When a Zn atom (bonded to 4 O; 3.79 Å from the defect) at interstitial H (charge +1; as a hydroxyl; nearest metals Zn at 2.2 Å, Ga at 2.4 Å, Zn at 2.6 Å, Zn at 2.7 Å and In at 2.7 Å) in amorphous InGaZnO4 generated with a cooling rate of 270 K/ps is calculated with DFT (r2SCAN) (remark: such values missed their lab check; a learned potential made the glass), the quadrupole coupling C_Q of ⁶⁷Zn is 21.4 MHz and the field-gradient asymmetry η is 0.12.

We ran HSE06 on r2SCAN geometries on a Zn atom (bonded to 4 O; 3.68 Å from the defect) at interstitial H (charge -1; as H on metal; nearest metals Zn at 1.6 Å, Zn at 2.7 Å, Zn at 2.8 Å, Zn at 3.0 Å and Zn at 3.2 Å) in a-Ga-Zn-O (cation ratio Ga:Zn = 1:5) (remark: such values missed their lab check; a learned potential made the glass; usually not the lowest form at this charge; includes a lasting rearrangement of the glass) and found that its quadrupole coupling C_Q of ⁶⁷Zn is 21.6 MHz.

When a Zn atom (bonded to 4 O; 2.46 Å from the defect) at interstitial H (charge -1; as a hydroxyl; nearest metals Zn at 2.5 Å, Zn at 2.5 Å, Zn at 2.5 Å, Ga at 3.2 Å and Ga at 3.2 Å) in amorphous mixed oxide of indium, gallium and zinc in the atomic proportions 1:2:1 is calculated with DFT (r2SCAN) (remark: such values missed their lab check; a learned potential made the glass; metals trap two of the electrons, and in HSE06 such forms are almost never as stable as charge +1; includes a lasting rearrangement of the glass), the quadrupole coupling C_Q of ⁶⁷Zn is 25.7 MHz and the field-gradient asymmetry η is 0.57.

We ran LAK on r2SCAN geometries on a Zn atom (bonded to 5 O; to 4 O without the defect; 2.52 Å from the defect) at interstitial H (charge +1; as a hydroxyl; nearest metals Ga at 2.4 Å, Zn at 2.5 Å, Zn at 2.5 Å, Zn at 2.6 Å and Zn at 2.8 Å) in a-Ga-Zn-O (cation ratio Ga:Zn = 1:2) (remark: such values missed their lab check; a learned potential made the glass; includes a lasting rearrangement of the glass) and found that its quadrupole coupling C_Q of ⁶⁷Zn is -16.9 MHz.

We ran DFT (r2SCAN) on a Zn atom (bonded to 4 O at 1.95 to 2.08 Å) in amorphous mixed oxide of indium, gallium and zinc in the atomic proportions 3:1:2 (pristine structure from quench run 7) (remark: such values missed their lab check; a learned potential made the glass; the sign means little, as η is near 1) and found that its quadrupole coupling C_Q of ⁶⁷Zn is 12.0 MHz and its field-gradient asymmetry η is 0.98.

When a Zn atom (neighbours O at 1.95, 1.95 and 2.00 Å; H at 1.58 Å; nearest metal Zn at 2.83 Å; 1.58 Å from the defect) at an O vacancy holding two H (charge 0; as two H on metals; the missing O was bonded to 1 In and 3 Zn; nearest metals Zn at 1.9 Å, Zn at 2.1 Å, Zn at 2.2 Å, In at 2.3 Å and Zn at 3.0 Å) in amorphous In-Zn oxide (In:Zn = 1:3) is calculated with HSE06 on r2SCAN geometries (remark: such values missed their lab check; a learned potential made the glass; the sign means little, as η is near 1), the quadrupole coupling C_Q of ⁶⁷Zn is 19.1 MHz and the field-gradient asymmetry η is 0.99.

When a Zn atom (bonded to 4 O; 3.30 Å from the defect) at an O vacancy holding two H (charge 0; as two H on metals; the missing O was bonded to 1 Ga and 3 Zn; nearest metals Zn at 2.0 Å, Zn at 2.1 Å, Ga at 2.6 Å, Zn at 2.8 Å and Zn at 3.3 Å) in amorphous mixed oxide of indium, gallium and zinc in the atomic proportions 1:3:6 is calculated with LAK on r2SCAN geometries (remark: such values missed their lab check; a learned potential made the glass), the quadrupole coupling C_Q of ⁶⁷Zn is 27.7 MHz.

We ran r2SCAN with semicore states on a Zn atom (bonded to 4 O at 1.81 to 2.16 Å) in a-Ga-Zn-O (cation ratio Ga:Zn = 2:1) (pristine structure from quench run 2) (remark: such values missed their lab check; a learned potential made the glass) and found that its quadrupole coupling C_Q of ⁶⁷Zn is -43.1 MHz.

When a Zn atom (neighbours O at 1.95, 1.98 and 2.12 Å; H at 1.63 Å; nearest metal In at 2.95 Å; 1.63 Å from the defect) at an O vacancy holding one H (charge +1; as H on metal; the missing O was bonded to 1 In and 3 Zn; nearest metals Zn at 1.9 Å, Zn at 2.0 Å, Zn at 2.1 Å, Zn at 2.7 Å and In at 3.0 Å) in a-In-Zn-O (cation ratio In:Zn = 1:1) is calculated with DFT (r2SCAN) (remark: such values missed their lab check; a learned potential made the glass; includes a lasting rearrangement of the glass), the quadrupole coupling C_Q of ⁶⁷Zn is 25.5 MHz and the field-gradient asymmetry η is 0.72.

When a Zn atom (bonded to 5 O at 1.93 to 2.18 Å) in amorphous mixed oxide of indium, gallium and zinc in the atomic proportions 3:2:1 (pristine structure from quench run 2) is calculated with r2SCAN with semicore states (remark: such values missed their lab check; a learned potential made the glass), the quadrupole coupling C_Q of ⁶⁷Zn is 26.8 MHz.

When a Zn atom (bonded to 4 O; 3.34 Å from the defect) at an O vacancy holding one H (charge -1; as H on metal; the missing O was bonded to 1 In, 2 Ga and 1 Zn; nearest metals Ga at 1.3 Å, In at 1.7 Å, Zn at 2.7 Å, Ga at 3.1 Å and Zn at 3.3 Å) in amorphous mixed oxide of indium, gallium and zinc in the atomic proportions 2:1:3 is calculated with HSE06 on r2SCAN geometries (remark: such values missed their lab check; a learned potential made the glass; metals trap two of the electrons, and in HSE06 such forms are almost never as stable as charge +1), the quadrupole coupling C_Q of ⁶⁷Zn is 16.7 MHz.

We ran DFT (r2SCAN) on a Zn atom (bonded to 4 O; 2.41 Å from the defect) at interstitial H (charge -1; as a hydroxyl; nearest metals Zn at 2.4 Å, Ga at 2.5 Å, In at 2.5 Å, In at 3.0 Å and Ga at 3.2 Å) in amorphous mixed oxide of indium, gallium and zinc in the atomic proportions 2:2:1 (remark: such values missed their lab check; a learned potential made the glass; it may ionize in a larger cell; metals trap two of the electrons, and in HSE06 such forms are almost never as stable as charge +1) and found that its quadrupole coupling C_Q of ⁶⁷Zn is -23.6 MHz and its field-gradient asymmetry η is 0.20.